First-principles data

Crystal, Space group, Case, Functional, Remark, Result
SbRuF6, No. 148, -, PET-OMat-S (machine-learned potential), -, arithmetic mean of the Voigt and Reuss shear moduli 15.29 GPa; VRH-averaged elastic modulus E 35.27 GPa; stiffness matrix element C11 33.53 GPa; stiffness matrix element C12 -3.71 GPa; stiffness matrix element C13 16.89 GPa; stiffness matrix element C33 45.59 GPa
MgCdSn2O6, No. 146, -, B3PW91, -, "calculated direct gap E_g,dir 3.533 eV"
Al3P2As, No. 115, at 1 GPa, DFT (r2SCAN), -, lattice constant a 3.904 Å; c-axis length 16.54 Å; density ρ 2.870 g/cm³; mean nearest-neighbour distance 2.385 Å; minimum first-shell coordination distance d_min of Al 2.370 Å; first-shell Al bond distance (max.) 2.428 Å
MnFe2Si, No. 225, "+1.6% biaxial strain in the (110) plane, other dimensions held", WC, -, N(E) within ~0.2 eV of E_F 1.007 states/eV per atom; ⟨v_F⟩ 1.309 10⁵ m/s; spin polarization near E_F 97.56 %; maximum site-projected spin moment 2.381 μB
Ti6P, No. 162, -, DFT-PBEsol, -, bulk modulus B 111 GPa
NaMg4As3, No. 166, -, DFT (r2SCAN), -, average volume per atom 23.1 Å3/atom
inverse Heusler Mn2FeAl, No. 216, -, DFT (LDA), doubtful, enthalpy of formation -0.15 eV atom⁻¹
NbMo2RuN4, P3m1, -, hybrid DFT (HSE06), doubtful: it includes the strain energy of another functional's geometry, enthalpy of formation -0.36 eV atom⁻¹
Hg3STe2, No. 186, -, DFT (LDA), -, enthalpy of formation -0.14 eV atom⁻¹
CsRb2KF4, No. 44, -, hybrid DFT (HSE06), -, calculated band gap 6.70 eV
SrRuIrGa2, No. 119, -, DFT-PBEsol, -, enthalpy of formation -0.36 eV atom⁻¹
SrZnOTe, No. 186, -, r²SCAN+D3(BJ)-ATM, -, static relative permittivity 10.7